- Ti2W5 (Fmmm), Zr substituting for Ti, 12.5% Zr: r2SCAN meta-GGA electronic DOS in a window of about ±0.4 eV centered on the Fermi energy 0.790 states/eV per atom
- D022 niobium trialuminide (I4/mmm, tetragonal), point defect Na$_\text{Al}$ (site 2 of 2), 3.7% Na: DFT (PBEsol) electronic DOS in a window of about ±0.4 eV centered on the Fermi energy 0.288 states/eV per atom
- rhombohedral Ti$_4$MoC$_4$N (R$\bar{3}$m, rhombohedral), point defect W$_\text{Mo}$, 1 in 4: HSE06 hybrid DFT electronic DOS in a window of about ±0.4 eV centered on the Fermi energy 0.251 states/eV per atom
- orthorhombic CuMnZrS$_4$ (Imma, orthorhombic), point defect N$_\text{S}$ (next to 1 Cu, 1 Mn and 2 Zr), 1 in 16: r2SCAN meta-GGA electronic DOS in a window of about ±0.4 eV centered on the Fermi energy 0.261 states/eV per atom, electron spin polarization in an energy window around E$_F$ 87.10 %, total spin moment m$_s$ of the cell 15 μ_B, largest atomic spin magnetic moment 3.883 μ_B
- CdI2-type titanium ditelluride: rVV10 electronic DOS in a window of about ±0.4 eV centered on the Fermi energy 0.577 states/eV per atom
- tetragonal Hf$_3$Ge$_2$ (P4/mbm, tetragonal), point defect Ta$_\text{Hf}$ (6-fold site), 4.17% Ta: r2SCAN meta-GGA electronic DOS in a window of about ±0.4 eV centered on the Fermi energy 0.581 states/eV per atom
- tetragonal Ir$_2$RhGa$_4$ (I4/mmm, tetragonal), neutral point defect H$_\text{i}$, 28-atom cell: HSE06 hybrid DFT electronic DOS in a window of about ±0.4 eV centered on the Fermi energy 0.309 states/eV per atom
- cubic YZr$_3$N$_4$ (Pm$\bar{3}$m, cubic): v2-sregTM electronic DOS in a window of about ±0.4 eV centered on the Fermi energy 0.298 states/eV per atom
- Nb6Mo5Rh (C2/m): DFT (PBEsol) electronic DOS in a window of about ±0.4 eV centered on the Fermi energy 0.599 states/eV per atom
- hexagonal InLaGa (P$\bar{6}$2m, hexagonal): r2SCAN meta-GGA electronic DOS in a window of about ±0.4 eV centered on the Fermi energy 0.525 states/eV per atom
- Pd2In3 (P-3m1): DFT-LDA electronic DOS in a window of about ±0.4 eV centered on the Fermi energy 0.275 states/eV per atom
- Al2PN (P4/mmm): DFT (PBEsol) electronic DOS in a window of about ±0.4 eV centered on the Fermi energy 0.180 states/eV per atom, mixing energy relative to AlN and AlP in the Fm$\bar{3}$m structure 609.4 meV per atom